DFT results

Compound & System & Theory & Remark & Free-surface segregation energy from a substitutional site in bulk Ru (negative if bound) (solute at its most stable site on either fracture surface) [eV] \\
\hline
In impurity at the (101̄2) symmetric tilt boundary with [12̄10] tilt axis in hexagonal close-packed Ru & solute coverage of one atom per 0.69 nm² & r2SCAN & not checked against measurements & -2.85 \\